Calculations on a Se vacancy near the interface of amorphous HfO2 on monolayer WSe2 (1.6 Å into the monolayer WSe2 from interface 1, at a site bonded to 3 W) with TASK (remark: one site in one model; one charge is only metastable; the same calculation in HSE06 missed its lab check) yield a thermodynamic charge transition level ε(-1/-2) relative to the valence band maximum of monolayer WSe₂ of 1.68 eV.